First-principles data

At the optB88-vdW//rev-vdW-DF2 level, the reaction cymene* + O* → cyclo[C(CH(CH2)(CH3))CHCHC(CH3)CHCH]* + OH* on Ru(10-15) (cymene: p-cymene) (remark: the same calculation in rev-vdW-DF2 missed its lab check) shows a reaction barrier referenced to the separately adsorbed reactants of 1.57 eV.